Computed values

Crystal  Case  Functional  Remark  Result
cleavage of the B–O bond in the borosilicate glass model cluster B(OH)$_{2}$–OSi(OH)$_{3}$ by aqueous HF in the presence of H$_{3}$O⁺  3 additional explicit water molecules, 1 M preassociated etchant, alternative associative pathway, not the lowest path found  ωB97M-V/SMD//B3LYP-D4  this method missed its lab check  Gibbs energy of activation at 25 °C taken as the largest increase from the reactants or any preceding minimum 46.7 kJ/mol
aqueous reaction Si(NHSiH$_{3}$)F$_{2}$-NHSiH$_{3}$ + HF$_{2}$⁻ (Si–N scission, SiN_x cluster model)  3 additional explicit water molecules, 1 M etchant, associative pathway, not the lowest path found  ωB97M-V/C-PCM//B3LYP-D4  this method missed its lab check; ωB97M-V's Si-N barriers are far below those from measured etch rates  Gibbs energy of activation at 25 °C taken as the largest increase from the reactants or any preceding minimum 35.7 kJ/mol
OH⁻ attack with Si–N bond breaking at the Si(OH)$_{2}$-NH site of a Si(OH)$_{2}$NH(SiH$_{2}$NH) ring cluster representing silicon nitride in aqueous medium  explicit solvation by 3 further H2O, 1 mol dm⁻³ etchant, by an associative mechanism  r2SCAN-D4/SMD//B3LYP-D4  this method missed its lab check; ωB97M-V's Si-N barriers are far below those from measured etch rates  Gibbs energy of activation at 25 °C taken as the largest increase from the reactants or any preceding minimum 41.2 kJ/mol; decadic logarithm of the Eyring–Polanyi rate per bond in s⁻¹ at 25 °C with etchant at 1 mol dm⁻³ 5.6
aqueous cleavage of the Si-O bond of Si(OH)2-O in the ring Si(OH)2O(SiH2O)4 (a cluster model of SiO2) by water (helped by H3PO4)  explicit solvation by 3 further H2O, 1 mol/L etchant, second pathway other than the lowest identified, proceeding associatively  ωB97M-V/C-PCM//B3LYP-D4  this method missed its lab check  Gibbs energy of activation at 25 °C taken as the largest increase from the reactants or any preceding minimum 100.3 kJ/mol
the aqueous oxidation of the Si-Ge bond of SiF3-GeH3 (a cluster model of SiGe) by H2O2  3 further explicit waters, etchant at 1 mol/L, multistep oxidation  LC-ωPBE-D3(BJ)/SMD//B3LYP-D4  this method missed its lab check; ωB97M-V's barriers for Ge and SiGe are far above those from measured etch rates  Gibbs energy of activation at 25 °C taken as the largest increase from the reactants or any preceding minimum 78.3 kJ/mol; decadic logarithm of the Eyring–Polanyi rate per bond in s⁻¹ at 25 °C with etchant at 1 mol dm⁻³ -0.9
aqueous-phase peracetic acid oxidation of the Ge-Si bond in a GeF$_{3}$-SiH$_{3}$ cluster representing SiGe  multistep oxidation in 1 M etchant with 3 extra explicit solvent waters  r2SCAN-D4/SMD//B3LYP-D4  this method missed its lab check; ωB97M-V's barriers for Ge and SiGe are far above those from measured etch rates  Gibbs energy of activation at 25 °C taken as the largest increase from the reactants or any preceding minimum 30.2 kJ/mol; decadic logarithm of the Eyring–Polanyi rate per bond in s⁻¹ at 25 °C with etchant at 1 mol dm⁻³ 7.5
the aqueous cleavage of the Si-Si bond of SiH(SiH3)2-SiH3 (a cluster model of silicon) by water  3 further explicit waters, in pure water, direct path with no adduct  LC-ωPBE-D3(BJ)/SMD//B3LYP-D4  this method missed its lab check  Gibbs energy of activation at 25 °C taken as the largest increase from the reactants or any preceding minimum 153.4 kJ/mol; decadic logarithm of the Eyring–Polanyi rate per bond in s⁻¹ at 25 °C in neat water -14.1
F⁻-mediated splitting of SiF$_{3}$-SnH$_{3}$ (SiGeSn model cluster) at its Si–Sn bond under aqueous conditions  explicit solvation by 3 further H2O, 1 mol dm⁻³ etchant, by an associative mechanism  ωB97M-V/C-PCM//B3LYP-D4  this method missed its lab check; rough, as its top isn't a saddle  Gibbs energy of activation at 25 °C taken as the largest increase from the reactants or any preceding minimum 29.6 kJ/mol; decadic logarithm of the Eyring–Polanyi rate per bond in s⁻¹ at 25 °C with etchant at 1 mol dm⁻³ 7.6
aqueous-phase scission of the germanium–silicon bond in GeH(SiH$_{3}$)F-SiH$_{3}$ (a molecular model for SiGe) by the HF$_{2}$⁻ ion  3 additional explicit water molecules, 1 M etchant, associative pathway, not the lowest path found  LC-ωPBE-D3(BJ)/SMD//B3LYP-D4  this method missed its lab check; ωB97M-V's barriers for Ge and SiGe are far above those from measured etch rates  Gibbs energy of activation at 25 °C taken as the largest increase from the reactants or any preceding minimum 160.9 kJ/mol
Si-Si bond breaking by HO$_{2}$⁻ in water via the O-O-preserving pathway for silicon modeled as a SiH$_{2}$(SiH$_{3}$)-SiH$_{3}$ cluster  explicit solvation by 3 further H2O, 1 mol dm⁻³ etchant, by an associative mechanism  PBE0-D3(BJ)/SMD//B3LYP-D4  this method missed its lab check; rough, as its top isn't a saddle  Gibbs energy of activation at 25 °C taken as the largest increase from the reactants or any preceding minimum 73.8 kJ/mol; decadic logarithm of the Eyring–Polanyi rate per bond in s⁻¹ at 25 °C with etchant at 1 mol dm⁻³ -0.1
the aqueous cleavage of the Ge-H bond of Ge(SiH3)2(OH)-H (a cluster model of SiGe) by HF2⁻  3 further explicit waters, etchant at 1 mol/L, direct path with no adduct  PBE0-D3(BJ)/SMD//B3LYP-D4  this method missed its lab check; ωB97M-V's barriers for Ge and SiGe are far above those from measured etch rates  Gibbs energy of activation at 25 °C taken as the largest increase from the reactants or any preceding minimum 108.1 kJ/mol; decadic logarithm of the Eyring–Polanyi rate per bond in s⁻¹ at 25 °C with etchant at 1 mol dm⁻³ -6.1
reaction of NH$_{2}$OH, via its O atom, with the HfO$_{2}$ cluster model Hf(OH)$_{3}$-OHf(OH)$_{3}$ that breaks the Hf–O bond in aqueous solution  3 additional explicit H₂O, etchant at 1 mol L⁻¹, path starting with binding of the new group at the metal center  LC-ωPBE-D3(BJ)/SMD//B3LYP-D4  this method missed its lab check; the metal has fewer neighbors than in many solids, so may react far more easily than its film; the metal may hold too few waters; ωB97M-V's barriers on metals are below measured ones; forms with a further bridge, which can be much lower, were left out  activation free energy at 25 °C (largest rise from the reactants or any earlier minimum, on or off the pathway) 75.0 kJ/mol; decadic logarithm of the Eyring–Polanyi rate per bond in s⁻¹ at 25 °C with etchant at 1 mol dm⁻³ -0.4
ethylenediamine-assisted reaction SiF$_{3}$-OSiH$_{3}$ + H2O (aq, Si-O cleavage, SiO$_{2}$ cluster model)  explicit solvation by 3 further H2O, 1 mol/L etchant, second pathway other than the lowest identified, proceeding associatively  PBE0-D3(BJ)/SMD//B3LYP-D4  this method missed its lab check; rough, as a constrained structure stands in for a saddle  Gibbs energy of activation at 25 °C taken as the largest increase from the reactants or any preceding minimum 49.8 kJ/mol
aqueous cleavage of the Si-H bond of Si(OSiH3)3-H (a cluster model of silicon's native oxide) by HF with acetic acid  with 3 extra water molecules treated explicitly, 1 mol L⁻¹ preassembled etchant, via an associative pathway  ωB97M-V/C-PCM//B3LYP-D4  this method missed its lab check  Gibbs energy of activation at 25 °C taken as the largest increase from the reactants or any preceding minimum 94.1 kJ/mol; log10 of the reaction rate per bond in 1/s from the Eyring equation at 25 °C with the preassociated etchant complex at 1 M -3.7
aqueous oxidation of the Si-Si bond of SiH3-SiH3 (a cluster model of silicon) by H2O2  alternative path (not the lowest found) via multi-step oxidation, 3 extra explicit waters, 1 M etchant  PBE0-D3(BJ)/SMD//B3LYP-D4  this method missed its lab check  Gibbs energy of activation at 25 °C taken as the largest increase from the reactants or any preceding minimum 123.3 kJ/mol
aqueous-phase reaction of HF with SiH$_{2}$(SiH$_{3}$)-SiH$_{3}$ (Si cluster model) that breaks the Si-Si bond  direct mechanism with no adduct intermediate, 3 additional explicit waters, etchant concentration 1 mol/L  DLPNO-CCSD(T)/CBS//B3LYP-D4 plus ωB97M-V/SMD solvation  this method missed its lab check  Gibbs energy of activation at 25 °C taken as the largest increase from the reactants or any preceding minimum 117.9 kJ/mol; decadic logarithm of the Eyring–Polanyi rate per bond in s⁻¹ at 25 °C with etchant at 1 mol dm⁻³ -7.9
aqueous cleavage of the Si-O bond of SiF3-OPO(OH)2 (a cluster model of phosphosilicate glass) by water (helped by H3PO4)  explicit solvation by 3 further H2O, 1 mol dm⁻³ etchant, by an associative mechanism  LC-ωPBE-D3(BJ)/SMD//B3LYP-D4  this method missed its lab check  Gibbs energy of activation at 25 °C taken as the largest increase from the reactants or any preceding minimum 29.0 kJ/mol; decadic logarithm of the Eyring–Polanyi rate per bond in s⁻¹ at 25 °C with etchant at 1 mol dm⁻³ 7.7
hydrolysis of the Si–N bond in the silicon nitride cluster model SiF$_{3}$-NH$_{2}$ by water in aqueous solution  +3 explicit H2O, pure H2O, associative  ωB97M-V/C-PCM//B3LYP-D4  this method missed its lab check; ωB97M-V's Si-N barriers are far below those from measured etch rates  activation free energy at 25 °C (largest rise from the reactants or any earlier minimum, on or off the pathway) 34.7 kJ/mol; decadic logarithm of the Eyring–Polanyi rate per bond in s⁻¹ at 25 °C in neat water 6.7
aqueous cleavage of the Ge-Si bond of Ge(OSiH3)2(SiH3)-SiH3 (a cluster model of SiGe under its native oxide) by F⁻  explicit solvation by 3 further H2O, 1 mol dm⁻³ etchant, by an associative mechanism  ωB97M-V/C-PCM//B3LYP-D4  this method missed its lab check; B3LYP-D4 and ωB97M-V disagree, so the saddle may be misplaced; ωB97M-V's barriers for Ge and SiGe are far above those from measured etch rates  Gibbs energy of activation at 25 °C taken as the largest increase from the reactants or any preceding minimum 127.8 kJ/mol; decadic logarithm of the Eyring–Polanyi rate per bond in s⁻¹ at 25 °C with etchant at 1 mol dm⁻³ -9.6
Si–O bond scission in Si(OH)$_{2}$F-OSi(OH)$_{3}$, a molecular model of SiO$_{2}$, via acidic hydrolysis with H$_{3}$O⁺ in water  3 additional explicit water molecules, 1 M etchant, associative pathway, not the lowest path found  ωB97M-V/C-PCM//B3LYP-D4  this method missed its lab check; probably too high, as the hydronium must stay beside the bond  Gibbs energy of activation at 25 °C taken as the largest increase from the reactants or any preceding minimum 85.6 kJ/mol
aqueous cleavage of the Si-Si bond of SiH3-SiH3 (a cluster model of silicon) by water (helped by F⁻)  direct mechanism with no adduct intermediate, 3 additional explicit waters, etchant concentration 1 mol/L  LC-ωPBE-D3(BJ)/SMD//B3LYP-D4  this method missed its lab check; rough, as its top isn't a saddle  Gibbs energy of activation at 25 °C taken as the largest increase from the reactants or any preceding minimum 122.8 kJ/mol; decadic logarithm of the Eyring–Polanyi rate per bond in s⁻¹ at 25 °C with etchant at 1 mol dm⁻³ -8.7
wet-chemical oxidation of the Ge-Ge bond in a GeH$_{2}$F-GeH$_{3}$ cluster representing germanium by aqueous PAA (peracetic acid)  multistep oxidation in 1 M etchant with 3 extra explicit solvent waters  ωB97M-V/SMD//B3LYP-D4  this method missed its lab check; probably too high, as this functional overestimates saddles with a long O-O bond; ωB97M-V's barriers for Ge and SiGe are far above those from measured etch rates  Gibbs energy of activation at 25 °C taken as the largest increase from the reactants or any preceding minimum 127.5 kJ/mol; decadic logarithm of the Eyring–Polanyi rate per bond in s⁻¹ at 25 °C with etchant at 1 mol dm⁻³ -9.5; dilute-limit log k at 25 °C (k = second-order Eyring rate constant per bond in M⁻¹ s⁻¹) -9.5
aqueous reaction between H$_{3}$PO$_{4}$ and SiF$_{3}$-F that breaks the Si–F bond  explicit solvation by 3 further H2O, 1 mol dm⁻³ etchant, by an associative mechanism  ωB97M-V/SMD//B3LYP-D4  this method missed its lab check  Gibbs energy of activation at 25 °C taken as the largest increase from the reactants or any preceding minimum 57.0 kJ/mol; decadic logarithm of the Eyring–Polanyi rate per bond in s⁻¹ at 25 °C with etchant at 1 mol dm⁻³ 2.8
aqueous cleavage of the B-O bond of B(OH)2-OPO(OH)2 (a cluster model of borophosphosilicate glass) by HF2⁻  explicit solvation by 3 further H2O, 1 mol dm⁻³ etchant, by an associative mechanism  PBE0-D3(BJ)/SMD//B3LYP-D4  this method missed its lab check  Gibbs energy of activation at 25 °C taken as the largest increase from the reactants or any preceding minimum 38.6 kJ/mol; decadic logarithm of the Eyring–Polanyi rate per bond in s⁻¹ at 25 °C with etchant at 1 mol dm⁻³ 6.0
reaction of water with SiF$_{3}$–CH(SiH$_{3}$)$_{2}$ (model compound for SiC or SiCO) that cleaves the Si–C linkage in aqueous solution  alternative associative route rather than the lowest found, in neat water with 3 additional explicit waters  r2SCAN-D4/SMD//B3LYP-D4  this method missed its lab check  Gibbs energy of activation at 25 °C taken as the largest increase from the reactants or any preceding minimum 133.5 kJ/mol
the aqueous cleavage of the Si-O bond of SiF3-OAs(OH)2 (a cluster model of arsenic-doped oxide) by OH⁻  3 further explicit waters, etchant at 1 mol/L, a second alternative to the lowest path found, associative path  PBE0-D3(BJ)/SMD//B3LYP-D4  this method missed its lab check  Gibbs energy of activation at 25 °C taken as the largest increase from the reactants or any preceding minimum 57.3 kJ/mol
Si–Si hydrolysis of Si(SiH$_{3}$)F$_{2}$-SiH$_{3}$ (silicon cluster model, aqueous, H$_{3}$PO$_{4}$-assisted)  explicit solvation by 3 further H2O, 1 mol dm⁻³ etchant, by an associative mechanism  LC-ωPBE-D3(BJ)/SMD//B3LYP-D4  this method missed its lab check  Gibbs energy of activation at 25 °C taken as the largest increase from the reactants or any preceding minimum 98.8 kJ/mol; decadic logarithm of the Eyring–Polanyi rate per bond in s⁻¹ at 25 °C with etchant at 1 mol dm⁻³ -4.5
acid hydrolysis of the Si-O bond in the silicon oxynitride cluster model SiF$_{3}$-OSi(NH$_{2}$)$_{3}$ by aqueous H$_{3}$O⁺  3 additional explicit water molecules, 1 M etchant, associative pathway, not the lowest path found  ωB97M-V/C-PCM//B3LYP-D4  this method missed its lab check; rough, as a constrained structure stands in for a saddle  Gibbs energy of activation at 25 °C taken as the largest increase from the reactants or any preceding minimum 33.0 kJ/mol
the aqueous cleavage of the Ge-Ge bond of Ge(GeH3)(OH)2-GeH3 (a cluster model of germanium) by HF with H3O⁺  3 further explicit waters, etchant at 1 mol/L, its parts already together, associative path  ωB97M-V/C-PCM//B3LYP-D4  this method missed its lab check; ωB97M-V's barriers for Ge and SiGe are far above those from measured etch rates  activation free energy at 25 °C (largest rise from the reactants or any earlier minimum, on or off the pathway) 167.2 kJ/mol; log10 of the reaction rate per bond in 1/s from the Eyring equation at 25 °C with the preassociated etchant complex at 1 M -16.5
aqueous-phase scission of the silicon–germanium bond in Si(GeH$_{3}$)$_{2}$(OH)-GeH$_{3}$ (a molecular model for SiGe) by the OH⁻ ion  explicit solvation by 3 further H2O, 1 mol dm⁻³ etchant, by an associative mechanism  ωB97M-V/SMD//B3LYP-D4  this method missed its lab check; ωB97M-V's barriers for Ge and SiGe are far above those from measured etch rates  Gibbs energy of activation at 25 °C taken as the largest increase from the reactants or any preceding minimum 59.0 kJ/mol; decadic logarithm of the Eyring–Polanyi rate per bond in s⁻¹ at 25 °C with etchant at 1 mol dm⁻³ 2.5; dilute-limit log k at 25 °C (k = second-order Eyring rate constant per bond in M⁻¹ s⁻¹) 5.3
aqueous oxidation of the Si-Si bond of SiH2-SiH2 in the ring SiH2(SiH2)5 (a cluster model of amorphous silicon) by HO2⁻  multistep oxidation in 1 M etchant with 3 extra explicit solvent waters  ωB97M-V/C-PCM//B3LYP-D4  this method missed its lab check  Gibbs energy of activation at 25 °C taken as the largest increase from the reactants or any preceding minimum 42.4 kJ/mol; decadic logarithm of the Eyring–Polanyi rate per bond in s⁻¹ at 25 °C with etchant at 1 mol dm⁻³ 5.4
rupture of the silicon–oxygen bond of the low-k organosilicate model compound Si(CH$_{3}$)(OH)$_{2}$-OH by H$_{3}$PO$_{4}$ in an aqueous medium  explicit solvation by 3 further H2O, 1 mol dm⁻³ etchant, by an associative mechanism  LC-ωPBE-D3(BJ)/SMD//B3LYP-D4  this method missed its lab check  Gibbs energy of activation at 25 °C taken as the largest increase from the reactants or any preceding minimum 74.9 kJ/mol; decadic logarithm of the Eyring–Polanyi rate per bond in s⁻¹ at 25 °C with etchant at 1 mol dm⁻³ -0.3